Computed values

crystal	symmetry	case	method	remark	result
surface reaction SiH2Cl_ads → SiHCl_ads + H_ads on single-crystal Rh(211)	-	-	harmonic transition-state theory on rev-vdW-DF2	this method missed its lab check on barriers	log10(k_rev/s⁻¹) at 300 °C, per site at unit coverages 8.9
amorphous In-Ga-Zn oxide (In:Ga:Zn = 2:2:1)	-	O atom (bonded to 2 In and 1 Ga at 1.91 to 2.10 Å), defect-free, quenched sample 7	HSE06 on r2SCAN geometries	such values missed their lab check; a learned potential made the glass	¹⁷O C_Q 5.33 MHz
Mo	#229	freestanding [111]-oriented nanowire, 0.94 nm in diameter,, 12 atoms per period	PBEsol on rescaled r2SCAN geometries	functionals differ widely on its moments	DOS at EF 1.24 states/(eV atom)
elementary step Al(CH3)3* + Ti(CH3)Cl3* → Al(CH3)3Cl* + Ti(CH3)Cl2* on the Al-terminated (110) surface of γ-TiAl	-	-	harmonic transition-state theory on r2SCAN+rVV10//rev-vdW-DF2	the same calculation in rev-vdW-DF2 missed its lab check on barriers; close to its periodic image, so may depend on the cell's size; only an estimate, as no saddle converged; the slab's lower magnetic state isn't used; further bonds break past the saddle	log10 of the forward reaction rate per site in s⁻¹ at unit coverages and 200 °C -2.2; log10 of the forward reaction rate per site in s⁻¹ at unit coverages and 300 °C 0.3; log10 of the forward reaction rate per site in s⁻¹ at unit coverages and 400 °C 2.1
a free-standing (101) film of 8 cation layers cut from tetragonal (P42/nmc) ZrO2	-	indexed on a 3.6 × 3.6 × 5.2 Å cell, with 4 H2O taken up on each face per 45 Å² cell	one-shot HSE06 on r2SCAN+rVV10 orbitals and geometries	not checked against measurements; sensitive to the arrangement of H	IP − IP_bare (each from the bulk valence band edge and averaged over both faces) -1.67 eV
the reaction TaI5(g) + 2 SiHCl3(g) + 9/2 H2(g) → TaSi2(s) + 6 HCl(g) + 5 HI(g)	-	-	optB88-vdW//rev-vdW-DF2	this method missed its lab check, putting depositions too far uphill	ΔEel for the reaction 7.31 eV; ΔG_rxn (200 °C, each gas at 1 bar) 4.73 eV; ΔG_rxn (300 °C, each gas at 1 bar) 4.23 eV; ΔG_rxn (400 °C, each gas at 1 bar) 3.73 eV
pristine (110) facet of W	-	ordered monolayer of the phosphonic acid C18H39O3P (R-PO(OH)2 → RPO3* + H2, R = octadecyl), packing density 4.72 molecules/nm², 1 per supercell	rev-vdW-DF2	this kind of calculation missed its lab check; such tilts were far too large	polar angle of the tail axis measured from the substrate normal 34 deg
a-In-Ga-O (cation ratio In:Ga = 1:1)	-	Ga atom (bonded to 4 O; 3.04 Å from the defect) at an O vacancy holding two H (charge 0; as two H on metals; the missing O was bonded to 2 In and 1 Ga; nearest metals Ga at 1.9 Å, In at 2.1 Å, In at 2.2 Å, Ga at 3.6 Å and In at 3.7 Å)	DFT (r2SCAN)	not checked against measurements; a learned potential made the glass; with the core hole its sign may differ	initial-state chemical shift of the Ga 1s binding energy from its mean in the defect-free film 0.00 eV; Ga 1s BE shift (initial state only, same atom, defective minus pristine) -0.12 eV
hydroxylated α-quartz SiO2(0001) (9.7 geminal OH/nm²)	-	surface O atom (bonded to H, and to C of the adsorbate; donating an H bond to O; 1.0 Å above the adsorbate-free surface's top heavy atom) beside reacted HCHO (turned into CH3O2 (with OH from the slab, on Si)), areal coverage of 0.70 per square nanometer	r2SCAN on r2SCAN+rVV10 geometries	other products may be lower	ground-state Bader charge of O -1.25 e; Bader charge on core-ionised O, counting the hole's positive charge -0.74 e
Si dangling bond (backed by two Si and one O) with added H near the interface of HfO2/SiO2 on Si(001)	-	0.6 Å beneath the top (001) surface of Si in contact with SiO2, interface 1	hybrid DFT (HSE06)	one site in one model; shallow levels aren't counted; a lower structure may be missing	stable defect charge state q from VBM to CBM of Si 0.00 e
Nb	Im-3m	S on Nb's site at the top of the slip by 1/2[1-11] on (110)	DFT (r2SCAN)	not checked against measurements; a lower structure may be missing	ΔE_seg (site adjacent to the fault plane, nearest position, negative = segregation favored) -0.688 eV; Δγ per 1% of sites (dilute random solution estimate) -20.2 mJ/m²
polar orthorhombic (Pca21) HfO2 with La on 12.5% of the cation sites and Ta on 12.5% of the cation sites	-	σ = 0, Hf24La4Ta4O64 SQS (one configuration), monodomain, direction 1 = longest axis, direction 3 = +P defined from the fluorite structure	DFT-PBEsol	not checked against measurements; the polar phase is strongly distorted; uncertain, as one strain is very soft	piezoelectric coefficient d33 -7.8 pm/V; piezoelectric coefficient d31 -11.8 pm/V; piezoelectric coefficient d32 -0.3 pm/V; piezoelectric coefficient d15 -15.3 pm/V; piezoelectric coefficient d24 9.5 pm/V
reaction Ir(MeCp)(cod)* → Ir(cyclo[CCH2CH2CHCHCH2CH2CH])(MeCp)* + H* on Ir(111) precovered with 1.2 (MeCp) per nm²	-	1.61 nm² cell, cod: 1,5-cyclooctadiene	RPBE//rev-vdW-DF2	the barrier may be too high, as the path starts above the reactants' lowest state; any barrier to entering the layer is left out	Ea,app (from the gas-phase reactant) 2.91 eV
bare Ru(0001)	-	reaction AlMe3 → C3H8Al* + H* (by C-H scission; AlMe3 = trimethylaluminium) at a full inhibitor layer of butanethiol (bound by BuSH → C4H9S* + ½ H2; 5.7 per nm²), less one molecule per cell,, 1.57 nm² cell	rev-vdW-DF2//r2SCAN+rVV10	not checked against measurements; from a constrained structure, not a true saddle; the top may be a constrained point on the way into the layer	energy of the transition state with respect to the separated reactants 0.01 eV; TS energy on the inhibited surface relative to that on the uninhibited surface, each at its best site 1.30 eV
R-type H-MoTe2 homobilayer with AbA BcB registry	-	compressive normal stress of 2 GPa across the layers, letters run bottom to top, capital letters denote anions	rev-vdW-DF2 with spin-orbit coupling	not checked against measurements	VBM at Γ relative to the vacuum level above -4.858 eV; VBM weight on layer 1 from the bottom 47 %; VBM weight on layer 2 from the bottom 53 %; energy of the conduction band bottom at 0.60 of the Γ-to-K line with the top-side vacuum level set to zero -4.079 eV; layer 1 contribution to the CBM (layers counted from the bottom) 64 %; layer 2 contribution to the CBM (layers counted from the bottom) 36 %
TaB	Cmcm	-	DFT (r2SCAN)	not checked against measurements	percentage Ta s character of the projected density of states at the Fermi level 1 %; percentage Ta p character of the projected density of states at the Fermi level 1 %; Ta d-state weight in the summed PDOS at EF 86 %; percentage B s character of the projected density of states at the Fermi level 1 %; percentage B p character of the projected density of states at the Fermi level 11 %